First-principles data

## P-4m2 GaAlAs2 with 6.8×10²⁰ Zn atoms/cm³ occupying 6.25% of the Ga positions, non-SOC calculation, ordered alloy host at its undoped r2SCAN lattice constants, periodic neutral impurity array
r2SCAN meta-GGA results
remark: not checked against measurements
Fermi level below the valence band edge (undoped host with as many holes in jellium): 0.185 eV

## Si (Fd-3m) with Zn on 1.56% of the Si sites (7.7×10²⁰ cm⁻³), periodic array of neutral dopants, at the undoped r2SCAN lattice, no spin-orbit coupling
TASK on r²SCAN geometries results
remark: not checked against measurements
Fermi level below the valence band edge (undoped host with as many holes in jellium): 0.444 eV

## InAlP2 (P-4m2) with C on 3.12% of the P sites (6.8×10²⁰ cm⁻³), ordered alloy, periodic array of neutral dopants, at the undoped r2SCAN lattice, no spin-orbit coupling
HSE06 on r²SCAN geometries results
remark: not checked against measurements
Fermi level below the valence band edge (undoped host with as many holes in jellium): 0.233 eV

## P-4m2 Si3Ge with 3.8×10²⁰ Tl atoms/cm³ occupying 1.04% of the Si positions, ordered-alloy crystal, periodically repeated neutral dopant, C2v site next to 2 Si and 2 Ge, fixed undoped r2SCAN cell, no spin–orbit coupling
r2SCAN meta-GGA results
remark: not checked against measurements; another form is close in energy, and other methods may prefer it
Fermi level below the valence band edge (undoped host with as many holes in rigid bands): 0.187 eV
density of states at the Fermi level (undoped host with as many holes in rigid bands): 3.4e+21 per eV per cm³

## InAs:Hg (F-43m, N_Hg = 5.6×10²⁰ cm⁻³, 3.12% of In sites), ordered doping with neutral centers, lattice parameters constrained to undoped r2SCAN+rVV10 values, excluding spin-orbit coupling
r2SCAN meta-GGA results
remark: not checked against measurements
Fermi level below the valence band edge (undoped host with as many holes in jellium): 0.181 eV

## GaP (F-43m) at 6.25% Si occupancy of the P site (1.5×10²¹ Si atoms per cm³), periodically repeated neutral dopants, lattice constants fixed at the undoped r2SCAN values, no SOC
TASK on r²SCAN geometries results
remark: not checked against measurements
Fermi level below the valence band edge (undoped host with as many holes in jellium): 0.353 eV

## diamond (Fd-3m) with B_C defects at a concentration of 5.5×10²¹ cm⁻³ (site fraction 3.12%), periodically repeated neutral dopants, lattice constants fixed at the undoped r2SCAN values, no SOC
HSE06 on r²SCAN geometries results
remark: not checked against measurements
Fermi level below the valence band edge (undoped host with as many holes in rigid bands): 0.831 eV
density of states at the Fermi level (undoped host with as many holes in rigid bands): 1.1e+22 per eV per cm³

## bulk Si (Fd-3m) containing In_Si defects at a site fraction of 0.781% (3.9×10²⁰ cm⁻³), periodically repeated neutral dopants, lattice constants fixed at the undoped r2SCAN values, no SOC
LAK on r²SCAN geometries results
remark: not checked against measurements
Fermi level below the valence band edge (undoped host with as many holes in jellium): 0.163 eV

## GaAlAs2 (P-4m2) with Si on 6.25% of the As sites (1.4×10²¹ cm⁻³), ordered alloy, periodic array of neutral dopants, at the undoped r2SCAN lattice, no spin-orbit coupling
TASK on r²SCAN geometries results
remark: not checked against measurements
Fermi level below the valence band edge (undoped host with as many holes in rigid bands): 0.296 eV
density of states at the Fermi level (undoped host with as many holes in rigid bands): 7.4e+21 per eV per cm³

## BP (F-43m) with Be on 1.56% of the B sites (6.7×10²⁰ cm⁻³), periodic array of neutral dopants, at the undoped r2SCAN lattice, no spin-orbit coupling
HSE06 on r²SCAN geometries results
remark: not checked against measurements
Fermi level below the valence band edge: 0.226 eV
Fermi level below the conduction band edge: 2.098 eV

## ZnSe:N (F-43m, N_N = 6.9×10²⁰ cm⁻³, 3.12% of Se sites), periodically repeated neutral dopants, lattice constants fixed at the undoped r2SCAN values, no SOC
r2SCAN meta-GGA results
remark: not checked against measurements
Fermi level below the valence band edge (undoped host with as many holes in rigid bands): 0.143 eV
density of states at the Fermi level (undoped host with as many holes in rigid bands): 7.3e+21 per eV per cm³

## InSb:C (F-43m, N_C = 2.3×10²⁰ cm⁻³, 1.56% of Sb sites), ordered doping with neutral centers, lattice parameters constrained to undoped r2SCAN+rVV10 values, excluding spin-orbit coupling
TASK on r²SCAN geometries results
remark: not checked against measurements
Fermi level below the valence band edge (undoped host with as many holes in jellium): 0.134 eV

## P-4m2 GaAlAs2 with 3.4×10²⁰ Be atoms/cm³ occupying 3.12% of the Ga positions, non-SOC calculation, ordered alloy host at its undoped r2SCAN lattice constants, periodic neutral impurity array
r2SCAN meta-GGA results
remark: not checked against measurements
Fermi level below the valence band edge (undoped host with as many holes in rigid bands): 0.122 eV
density of states at the Fermi level (undoped host with as many holes in rigid bands): 4.7e+21 per eV per cm³

## SiGe:Zn (F-43m, N_Zn = 3.7×10²⁰ cm⁻³, 1.56% of Ge sites), non-SOC calculation, ordered alloy host at its undoped r2SCAN lattice constants, periodic neutral impurity array
r2SCAN meta-GGA results
remark: not checked against measurements
Fermi level below the valence band edge (undoped host with as many holes in rigid bands): 0.296 eV
density of states at the Fermi level (undoped host with as many holes in rigid bands): 4e+21 per eV per cm³

## γ-InSe (R3m) with Zn on 3.12% of the In sites (5.3×10²⁰ cm⁻³), bulk layered crystal, periodic array of neutral dopants, site beside 3 Se and 1 In (in its layer's lower half, along z), at the undoped r2SCAN+rVV10 lattice, site symmetry 3m, no spin-orbit coupling
r²SCAN on r²SCAN+rVV10 geometries results
remark: not checked against measurements; another form is close in energy, and other methods may prefer it
Fermi level below the valence band edge (undoped host with as many holes in rigid bands): 0.312 eV
density of states at the Fermi level (undoped host with as many holes in rigid bands): 2.9e+21 per eV per cm³

## GaAs (F-43m) at 6.25% Hg occupancy of the Ga site (1.4×10²¹ Hg atoms per cm³), periodically repeated neutral dopants, lattice constants fixed at the undoped r2SCAN values, no SOC
TASK on r²SCAN geometries results
remark: not checked against measurements
Fermi level below the valence band edge: 0.309 eV
Fermi level below the conduction band edge: 1.686 eV